First-principles data

PBEsol predicts that MnCdTe2 (Pmm2) (remark: not the ground state) has a bulk elastic modulus of 42 GPa. Measurements on Cd0.5Mn0.5Te (alloy, zincblende, F-43m) find a bulk modulus of 40 GPa (ultrasonic).
PET-OMat-S (machine-learned potential) gives CuPtNd2 (Amm2) a bulk elastic modulus of 72 GPa.
PBEsol predicts that half-Heusler BiCoHf has a bulk elastic modulus of 138 GPa.
PET-MAD-S 1.6 (machine-learned potential) predicts that Al2ZrSi2 (P-3m1) has a bulk elastic modulus of 101 GPa.
HSE06 predicts that Ca2CuAuO4 (P4/mmm) has a bulk elastic modulus of 113 GPa.
MACE-MPA-0 (machine-learned potential) gives HfPdIn (Cmcm) a bulk elastic modulus of 112 GPa.
PET-OMat-S+D3(BJ) (machine-learned potential) gives Li3BrICl (Cc) a bulk elastic modulus of 23 GPa.
PET-MAD-S 1.6 (machine-learned potential) gives Al2AgZr (P4/mmm) a bulk elastic modulus of 98 GPa.
PET-MAD-S 1.6 (machine-learned potential) gives VMoP2 (Imm2) a bulk elastic modulus of 184 GPa.
PBEsol predicts that LuBaO6Cl (P312) has a bulk elastic modulus of 89 GPa.
PBEsol predicts that CoInCu2Se4 (I-42m) has a bulk elastic modulus of 72 GPa.
PET-OMat-S (machine-learned potential) predicts that Mo2MgSi2 (P4/mbm) has a bulk elastic modulus of 169 GPa.
PBEsol gives LiRbTeCl6 (P312) a bulk elastic modulus of 13 GPa.
SevenNet-0 (machine-learned potential) gives SnAgTa6 (Pm-3) (remark: doubtful: the cell is unstable against strain in DFT) a bulk elastic modulus of 204 GPa.
MACE-MPA-0 (machine-learned potential) gives LiGeSb (P63mc) a bulk elastic modulus of 29 GPa.
PBEsol gives Mo2Ti2CN (Imm2) a bulk elastic modulus of 214 GPa.